FeNiTi2O6 in R3, No. 146, +2% (0001) biaxial strain, out-of-plane dimension fixed | GGA-PBE (remark: doubtful) | ΔE vs. the undeformed cell 16.46 meV atom⁻¹